First-principles data

K2Si4S9 [P1, no. 1] by r²SCAN → formation energy from the elements -0.94 eV atom⁻¹
Y(CO3)F [P-62c, no. 190] by PBE0 → calculated energy gap 7.47 eV
RbLuTeS [R3m, no. 160] by r2SCAN+rVV10 → calculated energy gap 1.50 eV
AuInGa [P4/nmm] by r²SCAN → magnetic moment 0.00 μB/atom
SiH2Cl2 [Pbcn, no. 60] by r2SCAN+rVV10 → volume per atom 19.0 A^3/atom
Sc2AlCrO6 [R3, no. 146] by r2SCAN+U → crystallographic density D_x 4.32 g/cm3, energy relative to the most stable decomposition products 53 meV atom⁻¹
Rb2CaSiS4 [I-42m, no. 121] by r2SCAN+rVV10 → magnetic moment 0.00 μB/atom
BaMgSnS4 [Ama2, no. 40] by r²SCAN → high-frequency dielectric constant ε_∞ (r2SCAN) 4.49
SrPd2Zn [R-3m] by r²SCAN → bulk modulus 89 GPa
ScTi3S6 [P-1, no. 2] by a learned potential, which relaxed it where DFT didn't → MLIP-relaxed volume 18.04 A^3/atom, formation energy E_f from a purely MLIP-based relaxation -1.672 eV atom⁻¹, energy above hull after MLIP-only relaxation 54 meV atom⁻¹
BaNiN [Pnma, no. 62] by r2SCAN+rVV10 → maximum atomic magnetic moment μ_max 0.48 μB, saturation magnetization 0.00 T, magnitude of the spin polarization at the Fermi level 0.0 %, FM stabilisation energy against the most favourable competing order -18 meV per magnetic atom
Ba3FeNb2O9 [P-3m1] by r2SCAN+U → maximum atomic magnetic moment μ_max 3.51 μB, saturation magnetization 0.00 T, FM stabilisation energy against the most favourable competing order -2 meV per magnetic atom
V2GaB2 [Pmmn] by r²SCAN → G 153 GPa, elastic modulus (E) 368 GPa
UBiPo [I4/mmm, no. 139] by r2SCAN+rVV10 → volume per atom 31.9 A^3/atom
PbSbO2I [I4mm] by r2SCAN+rVV10 → crystallographic density D_x 7.63 g/cm3, energy relative to the most stable decomposition products 70 meV atom⁻¹, cohesive energy 3.77 eV atom⁻¹
SrNi5 [F-43m, no. 216] by r²SCAN → formation energy from the elements 0.26 eV atom⁻¹
ZrNb3 [Fm-3m, no. 225] by r²SCAN → bulk modulus 147 GPa
Rb5I4Br [Amm2, no. 38] by HSE → calculated smallest direct band-gap energy E_g,dir 4.70 eV
CeFeRh6 [P4/mmm, no. 123] by r²SCAN → volume per atom 15.0 A^3/atom
SbAsF8 [P2_1/m, no. 11] by r2SCAN+rVV10 → magnetic moment 0.00 μB/atom
TiCr2C2Cl2 [P-3m1] by r2SCAN+rVV10 → formation energy from the elements -0.90 eV atom⁻¹
Ba2SrSnSe4 [R-3m, no. 166] by r2SCAN+rVV10 → magnetic moment 0.00 μB/atom
La2NiCuZn2 [Pmc2_1, no. 26] by GGA-PBE → bulk modulus 64 GPa
LuTiGe [I4/mmm], no spin by r²SCAN → volume per atom 19.9 A^3/atom